amorphous InGaZnO_x (In/Ga/Zn molar ratio 2/1/1), O atom (bonded to 1 In and 3 Zn; 3.09 Å from the defect) at an O vacancy holding one H (charge +1; as H on metal; the missing O was bonded to 3 In and 1 Zn; nearest metals Zn at 1.9 Å, In at 2.2 Å, In at 2.4 Å, In at 2.6 Å and In at 3.5 Å); r²SCAN (remark: such values missed their lab check; a learned potential made the glass); ¹⁷O quadrupole coupling constant (C_Q) -3.20 MHz; quadrupole asymmetry parameter η 0.45
hexagonal NTa (P-6m2), Cl randomly substituted for N, concentration 24% on the nitrogen sublattice, 11.8 per 100 sites overall; GGA-PBEsol (remark: the lattice partly rebuilt itself on relaxing; a cell changed shape, which a film might not allow; not fully relaxed); DOS at EF 0.35 states/(eV atom)
fcc Rh, substitutional manganese dopant; RPBE; m_loc (solute) 3.2 Bohr magnetons; total magnetization change on defect formation 2.1 Bohr magnetons
tetragonal CuO (P4_2/mmc); rev-vdW-DF2 (remark: open d shells are described poorly without a U); d_min(Cu-Cu) 2.923 Å; shortest copper-oxygen distance 1.947 Å; d_min(O-O) 2.573 Å
α-phase Al2O3(0001) surface after hydroxylation, with an areal density of bridging OH of 15.3 nm⁻², reaction O-H* + O-Hf(OH)3* → (O)2Hf(OH)2* + H2O (condensation; following O-H* + HfCl4 → O-HfCl3* + HCl and then O-HfCl3* + H2O → O-HfCl2(OH)* + HCl and then O-HfCl2(OH)* + H2O → O-HfCl(OH)2* + HCl and then O-HfCl(OH)2* + H2O → O-Hf(OH)3* + HCl; the grafted Hf is bonded to one O and two OH of the surface), 1.37 nm² slab cell; transition-state theory on RPBE//r²SCAN+rVV10 (remark: not checked against measurements; the products lie above the transition state); decadic logarithm of the kinetic constant for passing over the barrier, k in s⁻¹, at 100 °C 5.8; decadic logarithm of the kinetic constant for passing over the barrier, k in s⁻¹, at 200 °C 7.3; decadic logarithm of the kinetic constant for passing over the barrier, k in s⁻¹, at 300 °C 8.3; decadic logarithm of the kinetic constant for passing over the barrier, k in s⁻¹, at 400 °C 9.0
clean Co(0001), reaction Ru(tmm)(CO)3 → C7H5O3Ru* + H* (by C-H scission; Ru(tmm)(CO)3 = tricarbonyl(trimethylenemethane)ruthenium) at a full inhibitor layer of butanethiol (bound by BuSH → C4H9S* + ½ H2; 6.1 per nm²), cell footprint 1.47 nm², gas pressure set to 10 Pa; transition-state theory on rev-vdW-DF2//r²SCAN+rVV10 (remark: not checked against measurements; from a constrained structure, not a true saddle; the final products' energy is unknown; the inhibitors move aside, over an unknown barrier; the top may be a constrained point on the way into the layer; with estimated vibrations); log10 of the site-normalized net reaction rate in s⁻¹ at 150 °C, with competing channels neglected -79.8; log10 of the site-normalized net reaction rate in s⁻¹ at 250 °C, with competing channels neglected -64.8; log10 of the site-normalized net reaction rate in s⁻¹ at 350 °C, with competing channels neglected -54.6
coincidence interface of Mo(110) with Al-terminated α-Al2O3(0001), 11:4 surface unit cells, twist angle 7.1°, in-plane strain in Al2O3 of 2.4% and -3.9%; r²SCAN (remark: not checked against measurements; an idealized interface; the partner is strained, as a thick film wouldn't be; its electronic or magnetic state is unsure); work of cleavage in Mo, interfacial layer retained at the interface 5.93 J m⁻²
single gas-phase pair of neutral Ge and Nb atoms, lowest electronic state found, relative to the separated-atom limit; scalar-relativistic Hartree-Fock (remark: not checked against measurements); E_int at R = 2.2 Å 0.141 eV
Ga2O3 (amorphous), Ga atom (bonded to 4 O; 2.70 Å from the defect) at interstitial H (charge -1; as a hydroxyl; nearest metals Ga at 2.4 Å, Ga at 2.7 Å, Ga at 2.8 Å, Ga at 2.9 Å and Ga at 3.1 Å); r²SCAN (remark: not checked against measurements; a learned potential made the glass; metals trap two of the electrons, and in HSE06 such forms are almost never as stable as charge +1; without the cell's charged background, about 0.2 eV higher per unit of positive charge; with the core hole its sign may differ); Ga 1s binding energy shift without final-state effects, relative to the Ga average in the defect-free film 0.31 eV; initial-state ΔBE(Ga 1s) vs. the same atom without the defect 0.12 eV
α-cristobalite SiO2(101) with 4.9 single silanols per nm², C atom (in C4H11N2, which has no bond to the surface; bonded to 3 H and C) of reacted N,N'-dimethylacetamidine (turned into C4H11N2 (with H from the slab, with no bond to the surface)), coverage 0.61 per nm²; r²SCAN on r²SCAN+rVV10 geometries (remark: other products may be lower); ground-state q_Bader(C) 0.02 e; final-state Bader charge of C, including the core-hole charge -1.14 e; adsorbate Bader electron gain in the core-hole state (overstates charge transfer) 0.08
(0001) surface of LaF3, reaction La(OiPr)* + 2 F* → La vacancy + LaF2(OiPr)(g) at a top La atom (originally bonded to 9 F), lateral cell area of 1.33 nm²; RPBE//r²SCAN+rVV10 (remark: not checked against measurements); energy cost of releasing the etch product from the surface into the gas phase 2.71 eV
cleavage of the MoH(CO)–CO bond in gas-phase MoH(CO)2; CCSD(T)//ωB97X-D3(BJ) (remark: not checked against measurements; some of this molecule's thresholds have a large triples correction); bond dissociation energy at 0 K 1.70 eV